We ran HSE06 on CsBiSnTe3 (space group P2_1/m, monoclinic) and found that its calculated direct band gap is 1.26 eV, its calculated band-gap energy (incl. SOC) is 0.62 eV and its calculated direct band gap with SOC is 0.78 eV.
When Sr2ZnSn2 (space group C2/m) is calculated with r²SCAN, the real part of the dielectric function at 633 nm is 11 and the ε2 at 633 nm is 23.